HfTaMo2 (space group P4/mmm) / revPBE / calculated band gap: 0.00 eV